Relaxed structures from a DFT study of Si on Hf's site next to a vacancy of O in HfO2 (P21/c)

They can include metastable forms and reference structures, such as a clean host or a free molecule. Learned potentials proposed many of the starting structures, and made any amorphous part.

A periodic cell (Hf47O95Si, charge -3, net moment 1 μB), relaxed in HSE06:
143
Lattice="-4.2489 10.3633 -5.2169 4.2489 10.3633 5.2169 11.0918 -5.1816 -5.2374" pbc="T T T"
O 6.006 6.607 -7.829
O 6.484 3.705 -7.67
O 6.706 9.036 -7.743
O 8.576 5.976 -7.288
O 8.472 0.876 -7.049
O 3.31 6.033 -7.031
O 8.482 11.244 -7.045
Hf 5.105 4.977 -6.808
Hf 5.095 10.103 -6.772
Hf 7.305 7.469 -6.411
Hf 7.285 2.378 -6.341
Hf 2.148 7.547 -6.29
O -1.209 8.639 -6.07
O 9.036 8.597 -6.082
O 8.988 -1.679 -6.038
O 3.887 3.475 -6.013
O 9.013 3.488 -6.01
O 3.898 8.635 -6.026
O 10.758 -3.812 -5.489
O 5.737 1.254 -5.362
O 10.832 11.552 -5.355
O 0.634 11.665 -5.35
O 10.839 1.25 -5.334
O 0.649 6.397 -5.346
O 5.753 6.418 -5.307
O 10.897 6.443 -5.325
O 5.716 11.592 -5.343
O 6.241 9.068 -5.154
O 6.219 3.918 -5.093
O 1.12 9.102 -5.117
O 8.114 6.779 -4.559
O 8.047 1.708 -4.423
O 2.944 6.891 -4.417
O -2.066 12.016 -4.419
O 2.917 12.077 -4.426
O 8.047 12.057 -4.442
Hf 4.639 2.823 -4.151
Hf 4.647 7.987 -4.161
Hf 9.762 7.964 -4.176
Hf 9.778 13.213 -4.154
Hf 9.818 -2.466 -4.149
Hf 9.751 2.8 -4.133
Hf -0.413 13.215 -4.131
Hf 4.625 13.163 -4.135
Hf -0.662 8.294 -4.036
Hf 6.892 0.201 -3.707
Hf 11.98 0.21 -3.716
Hf 1.707 5.44 -3.703
Hf 6.858 5.389 -3.714
Hf 12 5.398 -3.689
Si -2.294 10.457 -3.676
Hf 1.687 10.57 -3.699
Hf 6.87 10.568 -3.732
Hf 11.985 10.598 -3.733
Hf 6.854 15.768 -3.701
O 8.607 -0.898 -3.425
O 3.449 4.307 -3.406
O 8.561 4.28 -3.398
O 8.559 9.432 -3.441
O 3.463 9.493 -3.43
O 3.467 14.681 -3.426
O 8.529 14.672 -3.432
O 10.401 11.621 -2.771
O 5.324 1.336 -2.743
O 10.414 1.325 -2.738
O 5.304 6.518 -2.727
O 10.397 6.502 -2.747
O 0.177 6.565 -2.703
O 5.31 11.691 -2.746
O 0.259 11.806 -2.677
O 5.267 16.89 -2.742
O 5.789 -1.334 -2.506
O 0.661 3.843 -2.484
O 10.867 3.846 -2.502
O 5.771 3.852 -2.498
O 5.784 9.022 -2.533
O 10.89 9.005 -2.526
O 5.759 14.205 -2.497
O 0.693 14.266 -2.489
O 0.733 9.066 -2.426
O 2.517 0.89 -1.834
O 7.632 0.861 -1.821
O 2.502 6.067 -1.819
O 7.627 6.085 -1.848
O 12.71 6.068 -1.838
O 2.521 11.246 -1.807
O 7.618 11.229 -1.845
O 2.488 16.4 -1.796
Hf 4.207 10.148 -1.557
Hf 9.342 10.147 -1.562
Hf 4.214 -0.212 -1.505
Hf -0.903 4.972 -1.523
Hf 4.197 4.96 -1.535
Hf 9.327 4.966 -1.533
Hf -0.819 10.13 -1.453
Hf -0.902 15.321 -1.52
Hf 4.219 15.35 -1.514
Hf 1.301 2.336 -1.067
Hf 6.446 2.361 -1.107
Hf 11.539 2.372 -1.085
Hf 1.312 7.542 -1.086
Hf 6.431 7.564 -1.104
Hf 11.562 7.564 -1.101
Hf 6.45 12.743 -1.101
Hf 1.351 12.758 -1.079
Hf 1.286 17.959 -1.078
O 3.027 3.485 -0.777
O 8.139 3.468 -0.811
O 13.113 3.558 -0.795
O 3.045 8.645 -0.807
O 8.147 8.653 -0.817
O 3.062 13.828 -0.803
O 4.871 6.445 -0.123
O 9.973 6.444 -0.134
O 4.882 11.617 -0.14
O 0.075 19.314 -0.092
O 0.258 3.927 0.118
O 5.37 3.949 0.104
O 10.418 3.921 0.114
O 5.362 9.109 0.072
O 10.458 9.112 0.093
O 0.24 14.262 0.116
O 5.36 14.271 0.126
O 0.266 9.072 0.166
O 2.082 6.886 0.794
O 7.18 6.915 0.786
O 12.278 6.902 0.781
O 2.098 12.07 0.805
O 7.198 12.069 0.772
O 1.99 17.357 0.843
Hf 3.789 7.999 1.071
Hf 8.899 8.004 1.073
Hf 3.806 13.171 1.091
Hf 6.011 5.42 1.535
Hf 6.012 10.574 1.5
O 2.62 4.316 1.798
O 2.604 9.472 1.825
O 7.738 9.502 1.794
O 2.623 14.688 1.788
O 4.428 6.541 2.492
O 4.469 11.69 2.454
O 4.951 9.05 2.651
Hf 3.367 10.144 3.724
